Simulation summary

an O vacancy in amorphous InGaZnO4 (cooled at 270 K/ps) (168-atom sample no. 4) was studied in DFT-r2SCAN (remark: a learned potential made the glass; not checked against measurements; corrected for the glass's own relaxation), where its long-range E<sub>m</sub> from the lowest-energy site in the +2 charge state equals 1.77 eV.